Relaxed structures from a DFT study of these cases:
- N on O's site with added H near the interface of amorphous HfO2 on amorphous In3GaZn2O8
- N on O's site near the interface of amorphous HfO2 on amorphous In3GaZn2O8

They can include metastable forms and reference structures, such as a clean host or a free molecule. Learned potentials proposed many of the starting structures, and made any amorphous part.

A periodic cell (Ga10HHf40In30NO159Zn20, charge +6), relaxed in r2SCAN:
261
Lattice="11 0 0 0 11 0 0 0 26.6804" pbc="T T T"
O 5.191 3.341 0.042
In 1.642 9.26 0.291
O 4.259 5.817 0.381
O 5 10.97 0.546
Ga 0.741 4.117 0.713
O 3.388 8.291 0.781
In 9.571 1.828 0.921
O 10.377 5.444 0.898
Zn 4.872 1.785 1.1
O 0.22 7.795 1.182
O 6.942 5.428 1.416
O 7.369 9.635 1.498
Zn 6.847 7.495 1.587
In 9.572 9.36 1.82
O 0.466 2.664 1.885
O 0.644 10.198 1.93
In 1.752 0.968 1.988
Zn 5.647 4.104 1.989
O 1.826 5.04 2.027
In 4.746 9.515 2.017
Zn 7.14 0.459 2.14
In 3.556 6.545 2.159
O 9.172 0.391 2.43
In 8.751 5.228 2.36
Ga 0.604 6.44 2.432
O 8.687 7.428 2.366
O 3.421 2.147 2.493
O 6.247 2.24 2.5
O 8.993 3.174 2.777
O 5.273 7.641 2.885
O 3.049 10.448 3.016
Zn 2.913 3.831 3.28
O 1.982 7.313 3.347
O 4.535 4.965 3.39
O 5.715 10.698 3.591
O 10.472 5.696 3.702
In 1.49 9.249 3.739
Zn 4.203 0.899 3.819
Zn 7.522 2.438 3.905
In 10.851 3.493 3.886
O 10.287 9.145 4.026
O 0.596 1.347 4.085
In 9.898 0.186 4.421
O 7.798 5.516 4.358
In 9.091 7.386 4.519
In 5.731 6.389 4.619
O 7.948 0.663 4.875
O 1.824 3.696 4.966
O 7.141 7.912 5.206
In 6.623 9.843 5.244
O 3.47 1.26 5.615
O 6.959 3.03 5.733
O 9.718 3.513 5.7
O 3.821 6.734 5.716
O 1.883 9.242 5.823
In 1.466 1.613 5.913
Ga 8.012 4.551 5.912
In 2.672 5.107 6.291
O 10.734 0.164 6.453
O 6.116 5.351 6.51
O 9.895 7.764 6.452
Ga 3.331 8.327 6.482
O 4.754 9.577 6.487
Zn 0.168 9.188 6.734
Ga 4.391 0.322 6.831
In 7.754 1.396 6.826
Zn 5.444 3.496 7.021
O 7.495 10.343 7.127
O 5.639 1.447 7.49
O 1.053 5.386 7.502
In 10.563 3.938 7.585
O 8.701 5.141 7.597
O 0.934 2.289 7.832
O 3.641 3.95 7.831
Ga 9.159 6.934 7.855
Zn 6.152 6.435 7.998
O 2.971 7.788 8.247
O 8.996 2.138 8.306
O 3.244 0.016 8.43
In 10.54 0.611 8.521
O 7.596 7.546 8.7
O 0.52 9.673 8.719
O 6.33 3.64 8.974
Zn 1.476 6.486 9.006
In 7.277 9.636 8.989
Zn 2.263 2.989 9.098
O 10.387 6.997 9.24
N 2.747 0.88 9.269
Zn 5.869 1.739 9.425
In 2.37 9.221 9.543
In 8.249 3.719 9.631
O 9.2 10.09 9.726
O 10.302 4.276 9.755
In 4.526 4.438 9.808
O 5.439 6.34 9.816
O 4.212 2.325 10.115
O 6.941 0.412 10.187
Ga 10.475 8.771 10.208
O 2.418 0.31 10.321
O 2.8 5.703 10.285
O 10.809 1.148 10.527
O 1.185 7.901 10.707
O 6.068 8.968 10.716
Ga 9.928 5.962 10.796
In 7.127 7.11 10.97
O 1.849 3.059 11.051
O 8.15 5.298 11.134
In 4.018 7.166 11.217
In 8.897 0.629 11.267
O 9.164 7.75 11.327
O 8.605 2.703 11.508
In 10.78 3.058 11.564
O 3.29 9.098 11.602
Ga 6.201 10.526 11.747
Zn 0.863 0.395 12.136
In 3.807 2.107 12.148
O 4.207 4.215 12.097
H 4.002 9.559 12.088
O 10.883 9.713 12.11
In 2.124 4.858 12.154
O 10.968 5.255 12.156
O 5.66 1.196 12.465
O 5.613 6.819 12.56
O 7.867 10.52 12.726
In 1.361 8.263 12.819
Zn 8.107 4.044 12.878
O 2.781 6.645 13.109
O 10.67 1.559 13.157
In 9.241 8.8 13.185
O 2.498 0.888 13.261
Ga 5.155 5.193 13.344
O 5.229 9.953 13.495
O 6.459 4.028 13.796
O 10.738 7.425 13.848
O 1.277 3.858 13.865
Zn 5.949 8.183 14.038
O 7.78 7.761 14.091
Hf 6.333 0.577 14.393
O 9.252 4.459 14.362
Hf 10.974 5.508 14.405
Zn 3.384 10.372 14.368
O 2.281 8.756 14.639
Hf 1.176 2.005 14.75
Zn 9.845 0.711 14.882
O 4.387 5.343 15.015
O 5.039 1.96 15.11
O 8.108 0.334 15.316
O 0.565 10.935 15.29
Hf 3.165 7.03 15.409
Zn 8.282 6.74 15.605
O 4.911 8.076 15.634
O 10.502 2.428 15.709
Hf 5.802 3.894 15.814
O 1.501 5.898 15.788
O 2.451 2.401 16.218
O 9.973 5.915 16.216
O 3.094 10.749 16.242
O 5.832 10.805 16.195
O 7.456 2.692 16.254
O 7.006 5.396 16.374
Hf 9.197 3.845 16.464
Hf 1.361 9.708 16.725
Hf 4.304 1.203 16.945
O 7.625 7.935 17.057
O 2.495 7.874 17.235
Hf 7.79 0.883 17.343
O 10.794 8.274 17.342
Hf 5.807 8.945 17.254
O 4.674 3.401 17.372
O 0.114 4.128 17.58
O 9.501 10.682 17.616
Hf 0.625 6.388 17.661
Hf 1.987 3.329 17.932
O 9.201 2.09 18.201
O 8.598 4.636 18.214
O 5.962 1.287 18.338
Hf 9.048 8.803 18.34
Hf 7.065 6.03 18.373
O 5.282 7.394 18.41
O 4.483 9.95 18.513
O 7.234 10.041 18.509
O 1.297 10.673 18.457
O 3.34 1.892 18.696
O 2.173 5.2 18.687
O 0.865 2.138 19.104
Hf 10.477 0.566 19.236
O 5.968 4.836 19.371
Hf 3.611 8.173 19.441
Hf 5.236 3.017 19.492
Hf 10.035 3.683 19.453
O 10.666 5.883 19.485
O 8.336 7.192 19.492
O 1.498 7.732 19.722
O 10.017 9.497 19.974
Hf 2.501 0.681 20.136
Hf 5.903 10.734 20.069
O 6.823 2.44 20.522
Hf 1.519 5.785 20.638
O 9.809 1.942 20.678
O 8.704 4.508 20.743
O 3.615 6.579 20.669
O 4.51 1.046 20.751
O 2.707 9.717 20.753
O 5.067 9.05 20.902
O 0.622 0.187 21
O 0.478 3.991 21.018
O 4.272 3.688 21.171
Hf 9.278 6.354 21.166
Hf 0.694 9.073 21.201
O 7.339 10.67 21.395
O 2.282 1.927 21.743
O 0.103 6.979 21.865
Hf 7.474 3.487 22.016
Hf 0.293 2.135 22.088
O 8.001 7.615 22.096
Hf 4.382 5.486 22.246
O 6.39 5.198 22.401
O 2.246 5.602 22.529
Hf 3.903 9.132 22.62
Hf 4.135 2.159 22.699
Hf 8.19 9.522 22.679
O 1.961 8.553 22.822
O 10.208 9.394 22.798
O 4.161 0.033 23.142
O 8.82 5.376 23.104
O 6.182 2.343 23.272
O 8.909 2.587 23.259
O 4.814 7.366 23.28
O 0.596 0.66 23.737
O 4.045 4.051 23.676
O 0.437 3.239 23.808
Hf 7.2 6.602 23.795
Hf 1.375 6.85 23.799
O 7.228 8.651 24.275
O 8.602 10.89 24.285
Hf 9.709 4.157 24.499
O 3.222 1.85 24.624
Hf 7.515 1.667 24.674
Hf 10.499 10.249 24.692
O 10.926 5.887 24.844
O 3.701 9.176 24.872
O 6.096 0.186 24.963
O 5.719 5.802 25.036
O 2.798 6.279 25.055
Hf 4.085 0.092 25.278
Hf 1.163 1.898 25.28
O 0.562 8.474 25.252
O 7.995 3.496 25.458
O 8.374 6.311 25.533
Hf 3.815 4.365 25.644
Hf 4.464 7.395 25.643
Hf 7.25 9.851 26.087
O 10.81 0.568 26.207
O 10.548 3.137 26.177
Hf 10.083 7.086 26.229
O 2.109 3.552 26.291
Zn 6.887 4.829 26.268
O 9.248 9.078 26.27
O 2.338 0.313 26.535
O 6.013 8.271 26.614
O 7.869 0.95 26.662

A periodic cell (Ga10HHf40In30NO159Zn20, charge +4), relaxed in r2SCAN:
261
Lattice="11 0 0 0 11 0 0 0 26.6804" pbc="T T T"
O 5.19 3.348 0.051
In 1.658 9.28 0.297
O 4.288 5.837 0.361
O 5 10.98 0.554
Ga 0.757 4.133 0.692
O 3.411 8.314 0.772
In 9.589 1.844 0.929
O 10.386 5.454 0.875
Zn 4.896 1.792 1.128
O 0.244 7.804 1.167
O 6.966 5.454 1.406
O 7.398 9.655 1.488
Zn 6.87 7.531 1.589
In 9.617 9.381 1.827
O 0.497 2.683 1.862
In 1.768 0.978 2.038
Zn 5.692 4.117 1.995
O 1.853 5.061 1.991
In 4.746 9.543 2.039
O 0.693 10.193 1.959
In 3.587 6.56 2.134
Zn 7.174 0.453 2.186
O 9.213 0.402 2.44
In 8.774 5.253 2.357
Ga 0.64 6.462 2.421
O 8.716 7.461 2.352
O 3.454 2.146 2.529
O 6.307 2.261 2.486
O 9.026 3.194 2.764
O 5.288 7.664 2.871
O 3.066 10.451 3.082
Zn 2.949 3.858 3.274
O 2.027 7.317 3.333
O 4.563 4.997 3.375
O 5.744 10.72 3.595
O 10.499 5.729 3.674
In 1.543 9.229 3.833
Zn 4.225 0.901 3.894
Zn 7.572 2.429 3.914
In 10.882 3.538 3.881
O 10.337 9.161 4.034
O 0.626 1.401 4.064
O 7.824 5.556 4.324
In 9.956 0.203 4.45
In 9.084 7.423 4.516
In 5.732 6.428 4.63
O 8.003 0.663 4.881
O 1.864 3.782 4.935
O 7.127 7.961 5.168
In 6.592 9.895 5.309
O 3.503 1.272 5.654
O 7.034 3.006 5.728
O 9.771 3.613 5.688
In 1.52 1.704 5.888
Ga 8.042 4.562 5.873
O 3.89 6.782 5.863
O 1.912 9.099 5.918
In 2.695 5.142 6.344
O 10.874 0.213 6.445
O 6.168 5.304 6.421
O 9.886 7.795 6.429
O 4.777 9.64 6.568
Ga 3.412 8.357 6.683
Zn 0.168 9.208 6.768
In 7.816 1.381 6.861
Ga 4.262 0.349 7.028
Zn 5.48 3.457 7
O 7.597 10.319 7.114
O 5.677 1.413 7.448
O 1.081 5.62 7.506
In 10.602 4.121 7.586
O 8.694 5.2 7.559
O 0.967 2.559 7.689
O 3.712 3.984 7.79
Zn 6.339 6.314 7.936
Ga 9.176 6.984 7.852
O 2.967 0.003 8.343
O 9.075 2.091 8.315
In 10.848 0.748 8.533
O 3.183 7.95 8.556
O 7.612 7.567 8.685
O 0.32 9.586 8.726
O 6.383 3.603 8.933
In 7.247 9.626 8.961
Zn 2.4 2.795 9.072
Zn 1.467 6.547 9.133
N 2.114 0.838 9.209
O 10.332 6.955 9.277
Zn 5.821 1.717 9.383
In 2.189 9.429 9.63
In 8.274 3.614 9.654
O 5.601 6.221 9.708
O 10.287 4.257 9.759
In 4.556 4.421 9.829
O 9.052 9.974 9.909
O 4.191 2.385 10.007
O 6.839 0.364 10.171
O 2.884 5.777 10.32
Ga 10.377 8.723 10.251
O 2.413 0.318 10.533
O 10.694 1.163 10.554
In 4.172 7.437 10.611
O 5.941 8.901 10.65
O 1.115 7.91 10.711
Ga 9.899 5.903 10.814
In 7.127 7.059 11.035
O 1.825 3.074 11.056
O 8.127 5.234 11.142
In 8.816 0.589 11.253
O 9.128 7.66 11.4
O 8.584 2.665 11.566
In 10.782 3.037 11.628
Ga 6.069 10.483 11.704
O 3.22 8.935 11.754
Zn 0.876 0.349 12.027
In 3.628 1.958 11.95
O 4.18 4.117 12.087
In 2.167 4.867 12.129
O 10.974 5.237 12.155
O 10.822 9.691 12.152
H 3.929 9.339 12.299
O 5.512 1.126 12.433
O 5.412 6.819 12.418
O 7.734 10.49 12.721
In 1.32 8.251 12.846
Zn 8.162 4.072 12.901
O 10.703 1.498 13.167
Ga 5.122 5.172 13.242
In 9.175 8.792 13.208
O 2.468 0.855 13.335
O 2.242 6.444 13.498
O 5.16 9.877 13.487
O 6.494 4.114 13.769
O 1.262 3.797 13.851
O 10.662 7.473 13.937
O 7.681 7.681 14.015
Zn 5.832 8.075 13.98
Hf 6.288 0.504 14.332
O 9.342 4.501 14.356
Hf 0.109 5.558 14.406
Zn 3.337 10.357 14.379
Hf 1.188 1.981 14.726
O 2.253 8.742 14.708
Zn 9.832 0.711 14.842
O 4.394 5.342 14.947
O 5.112 1.966 15.103
O 8.077 0.361 15.277
O 0.524 10.906 15.333
Hf 3.11 6.952 15.421
Zn 8.31 6.727 15.548
O 4.869 8.024 15.633
O 10.499 2.399 15.726
Hf 5.832 3.912 15.759
O 1.536 5.758 15.968
O 2.472 2.411 16.206
O 10.013 5.936 16.225
O 5.798 10.769 16.156
O 7.502 2.741 16.263
O 3.083 10.768 16.264
Hf 9.254 3.871 16.426
O 7.008 5.422 16.356
Hf 1.36 9.698 16.703
Hf 4.309 1.237 16.895
O 7.631 7.939 17.015
Hf 5.794 8.921 17.209
Hf 7.791 0.908 17.305
O 4.713 3.425 17.343
O 2.48 7.841 17.288
O 10.787 8.281 17.359
O 0.085 4.106 17.621
O 9.486 10.683 17.6
Hf 0.615 6.407 17.708
Hf 1.964 3.333 17.909
O 9.188 2.06 18.244
O 8.597 4.623 18.205
O 5.958 1.288 18.301
Hf 7.073 6.016 18.346
Hf 9.026 8.81 18.318
O 5.283 7.378 18.398
O 4.482 9.914 18.507
O 7.219 10.038 18.48
O 1.29 10.662 18.463
O 3.346 1.919 18.676
O 2.167 5.162 18.747
O 0.871 2.122 19.108
Hf 10.469 0.553 19.225
O 5.977 4.838 19.374
Hf 3.594 8.151 19.395
Hf 5.235 3.021 19.455
Hf 10.011 3.663 19.455
O 10.654 5.862 19.517
O 8.338 7.188 19.472
O 1.471 7.705 19.726
O 10.003 9.493 19.97
Hf 5.898 10.716 20.032
Hf 2.497 0.676 20.093
O 6.816 2.435 20.504
O 4.508 1.035 20.721
O 9.809 1.922 20.694
O 8.693 4.508 20.75
Hf 1.511 5.761 20.655
O 3.609 6.586 20.676
O 2.708 9.703 20.725
O 5.078 9.045 20.893
O 0.63 0.177 20.997
O 0.465 3.974 21.037
O 4.287 3.685 21.163
Hf 9.276 6.355 21.153
Hf 0.694 9.069 21.183
O 7.334 10.667 21.372
O 2.293 1.917 21.721
O 0.097 6.975 21.883
Hf 7.457 3.478 21.999
Hf 0.306 2.123 22.075
O 8 7.628 22.079
Hf 4.389 5.483 22.23
O 6.397 5.203 22.394
O 2.254 5.594 22.542
Hf 3.912 9.133 22.587
Hf 4.137 2.148 22.675
Hf 8.196 9.535 22.659
O 1.966 8.557 22.807
O 10.213 9.4 22.793
O 4.182 0.03 23.129
O 8.831 5.398 23.106
O 6.182 2.338 23.268
O 8.899 2.598 23.253
O 4.822 7.373 23.274
O 0.612 0.656 23.74
O 4.058 4.047 23.669
O 0.438 3.228 23.801
Hf 7.211 6.617 23.781
Hf 1.385 6.862 23.794
O 7.241 8.668 24.261
O 8.609 10.905 24.272
Hf 9.72 4.159 24.481
O 3.223 1.84 24.603
Hf 7.524 1.681 24.674
Hf 10.505 10.251 24.687
O 10.937 5.892 24.838
O 3.706 9.187 24.863
O 6.105 0.199 24.972
O 5.733 5.809 25.02
O 2.812 6.296 25.052
O 0.577 8.483 25.247
Hf 4.094 0.097 25.275
Hf 1.174 1.896 25.282
O 8.001 3.516 25.45
O 8.379 6.342 25.528
Hf 3.837 4.38 25.634
Hf 4.483 7.414 25.626
Hf 7.272 9.866 26.085
O 10.822 0.565 26.207
O 10.556 3.142 26.166
Hf 10.096 7.095 26.221
O 2.12 3.571 26.258
Zn 6.91 4.862 26.261
O 9.268 9.092 26.263
O 2.354 0.33 26.541
O 6.038 8.282 26.598
O 7.897 0.964 26.651

A periodic cell (Ga10HHf40In30NO159Zn20, charge +6), relaxed in HSE06:
261
Lattice="11 0 0 0 11 0 0 0 26.6804" pbc="T T T"
O 5.141 3.363 0.097
In 1.638 9.265 0.312
O 4.263 5.852 0.379
O 4.961 0.003 0.604
Ga 0.746 4.107 0.718
O 3.392 8.321 0.8
In 9.599 1.819 0.914
O 10.392 5.448 0.904
Zn 4.816 1.814 1.178
O 0.227 7.792 1.187
O 6.972 5.455 1.428
O 7.389 9.636 1.484
Zn 6.848 7.531 1.603
In 9.59 9.367 1.819
O 0.484 2.65 1.88
In 1.752 0.953 2.017
Zn 5.676 4.126 1.99
O 1.838 5.029 2.032
O 0.66 10.182 1.967
Zn 7.135 0.474 2.058
In 3.573 6.561 2.149
In 4.716 9.542 2.055
O 9.191 0.391 2.416
In 8.771 5.252 2.372
Ga 0.621 6.434 2.426
O 8.699 7.462 2.405
O 6.286 2.257 2.473
O 3.401 2.123 2.601
O 9.027 3.203 2.792
O 5.268 7.664 2.906
O 3.017 10.427 3.086
Zn 2.929 3.853 3.316
O 2.006 7.295 3.343
O 4.548 5.001 3.401
O 5.686 10.702 3.626
O 10.489 5.701 3.693
In 1.51 9.199 3.809
Zn 4.143 0.848 3.936
Zn 7.55 2.407 3.878
In 10.869 3.524 3.885
O 0.57 1.414 4.11
O 10.325 9.155 4.059
In 9.919 0.189 4.394
O 7.821 5.565 4.362
In 9.073 7.421 4.531
In 5.727 6.396 4.631
O 7.972 0.621 4.853
O 1.862 3.742 5.027
O 7.11 7.922 5.248
In 6.583 9.856 5.275
O 3.403 1.209 5.729
O 7.051 3.019 5.703
O 9.793 3.599 5.725
In 1.426 1.651 5.932
Ga 8.067 4.548 5.871
O 3.869 6.744 5.944
O 1.912 9.125 5.909
O 10.721 0.191 6.45
In 2.701 5.101 6.381
O 9.921 7.768 6.436
O 6.117 5.269 6.465
O 4.758 9.634 6.558
Ga 3.392 8.362 6.67
Zn 0.165 9.229 6.736
In 7.8 1.377 6.776
Ga 4.344 0.352 6.994
Zn 5.499 3.472 7.046
O 7.484 10.354 7.136
O 5.694 1.49 7.42
In 10.564 4.054 7.61
O 8.677 5.193 7.572
O 1.152 5.423 7.661
O 0.84 2.338 7.8
O 3.65 3.893 7.932
Zn 6.341 6.418 7.879
Ga 9.203 6.963 7.852
O 8.928 2.108 8.323
In 10.521 0.658 8.533
O 3.17 8.043 8.572
O 3.538 0.149 8.716
O 7.654 7.59 8.677
O 0.498 9.735 8.701
In 7.34 9.635 8.991
Zn 2.098 3.009 9.064
Zn 1.513 6.624 9.129
O 6.276 3.516 9.152
Zn 5.969 1.605 9.347
O 10.397 7.001 9.253
N 3.078 1.16 9.575
In 8.244 3.626 9.707
O 10.262 4.252 9.742
O 5.605 6.23 9.658
In 2.288 9.574 9.666
In 4.513 4.441 9.821
O 9.222 10.108 9.762
O 4.169 1.869 10.077
O 6.98 0.333 10.239
Ga 10.46 8.778 10.233
O 2.926 5.819 10.34
O 10.833 1.188 10.523
In 4.22 7.473 10.577
O 2.634 0.434 10.655
O 1.18 8.005 10.672
O 6.023 8.906 10.661
Ga 9.92 5.929 10.773
O 1.883 3.141 10.991
In 7.136 7.05 11.008
O 8.159 5.262 11.133
O 9.137 7.726 11.308
In 8.982 0.595 11.369
O 8.662 2.668 11.56
In 10.837 3.064 11.648
O 3.27 8.973 11.696
Ga 6.187 10.473 11.75
O 4.244 4.056 11.986
Zn 0.912 0.381 12.1
In 2.188 4.883 12.113
O 0.002 5.26 12.099
O 10.847 9.713 12.108
In 3.81 1.986 12.244
H 3.963 9.401 12.234
O 5.42 6.8 12.373
O 5.682 1.159 12.463
O 7.856 10.457 12.731
In 1.345 8.243 12.811
Zn 8.174 4.045 12.909
O 10.655 1.47 13.147
Ga 5.155 5.168 13.203
In 9.196 8.74 13.175
O 2.492 0.866 13.368
O 2.259 6.436 13.453
O 5.227 9.906 13.465
O 1.246 3.745 13.749
O 6.48 4.069 13.725
O 10.687 7.462 13.872
O 7.694 7.641 13.968
Zn 5.851 8.071 13.97
O 9.367 4.476 14.331
Hf 6.333 0.521 14.39
Hf 0.107 5.544 14.375
Zn 3.387 10.318 14.434
O 2.28 8.731 14.631
Hf 1.165 1.961 14.762
Zn 9.837 0.673 14.925
O 4.395 5.322 14.88
O 5.061 1.952 15.058
O 8.088 0.296 15.332
O 0.554 10.91 15.327
Hf 3.101 6.953 15.392
Zn 8.292 6.739 15.555
O 4.864 8.023 15.608
O 10.486 2.4 15.718
Hf 5.827 3.898 15.743
O 1.527 5.734 15.91
O 2.448 2.423 16.205
O 7.485 2.697 16.213
O 10.013 5.932 16.179
O 5.771 10.783 16.17
O 7.019 5.389 16.335
O 3.072 10.762 16.287
Hf 9.23 3.874 16.424
Hf 1.355 9.686 16.748
Hf 4.299 1.248 16.91
O 7.616 7.926 17.023
O 2.412 7.832 17.201
Hf 5.777 8.913 17.219
Hf 7.783 0.9 17.347
O 4.733 3.386 17.315
O 10.762 8.274 17.365
O 0.066 4.107 17.604
O 9.475 10.684 17.636
Hf 0.602 6.39 17.672
Hf 1.936 3.329 17.922
O 9.174 2.071 18.242
O 8.596 4.633 18.186
O 5.944 1.275 18.322
Hf 7.068 6.011 18.343
Hf 9.015 8.804 18.342
O 5.273 7.371 18.39
O 4.481 9.89 18.524
O 7.2 10.027 18.474
O 1.279 10.659 18.478
O 3.337 1.927 18.68
O 2.145 5.165 18.716
O 0.854 2.12 19.109
Hf 10.46 0.554 19.253
O 5.964 4.823 19.336
Hf 5.235 3.012 19.479
Hf 10.003 3.67 19.459
O 10.658 5.879 19.5
O 8.32 7.182 19.479
Hf 3.639 8.147 19.483
O 1.52 7.72 19.744
O 10.008 9.487 19.977
Hf 5.876 10.7 20.042
Hf 2.49 0.682 20.113
O 6.809 2.437 20.522
Hf 1.511 5.772 20.645
O 4.496 1.02 20.73
O 9.807 1.934 20.698
O 8.675 4.511 20.736
O 3.618 6.534 20.68
O 2.704 9.722 20.764
O 5.049 9.017 20.914
O 0.623 0.184 21.002
O 0.457 3.983 21.021
O 4.307 3.672 21.192
Hf 9.275 6.348 21.153
Hf 0.698 9.069 21.195
O 7.32 10.625 21.362
O 2.289 1.922 21.731
O 0.101 6.976 21.869
Hf 7.454 3.483 22.017
Hf 0.305 2.133 22.08
O 8.011 7.61 22.096
Hf 4.375 5.468 22.27
O 6.386 5.204 22.411
O 2.24 5.588 22.539
Hf 3.893 9.142 22.637
Hf 4.135 2.14 22.7
Hf 8.193 9.52 22.665
O 1.956 8.551 22.826
O 10.207 9.395 22.799
O 8.819 5.37 23.098
O 4.187 0.034 23.162
O 6.179 2.331 23.283
O 8.877 2.595 23.276
O 4.795 7.373 23.295
O 0.597 0.658 23.74
O 4.043 4.029 23.696
O 0.414 3.223 23.811
Hf 7.211 6.598 23.788
Hf 1.378 6.847 23.794
O 7.244 8.645 24.264
O 8.597 10.882 24.284
Hf 9.696 4.157 24.503
O 3.207 1.823 24.628
Hf 7.513 1.67 24.686
Hf 10.505 10.247 24.684
O 10.934 5.885 24.842
O 3.696 9.19 24.881
O 6.098 0.186 25.012
O 5.724 5.811 25.037
O 2.806 6.287 25.055
Hf 4.088 0.096 25.311
Hf 1.162 1.899 25.278
O 0.573 8.478 25.266
O 7.985 3.498 25.472
O 8.395 6.303 25.524
Hf 4.471 7.412 25.636
Hf 3.812 4.388 25.654
Hf 7.28 9.834 26.07
O 10.815 0.563 26.2
O 10.544 3.138 26.186
Hf 10.103 7.083 26.226
O 2.102 3.563 26.276
Zn 6.905 4.864 26.274
O 9.269 9.067 26.273
O 2.332 0.313 26.572
O 6.025 8.281 26.6
O 7.898 0.946 26.665
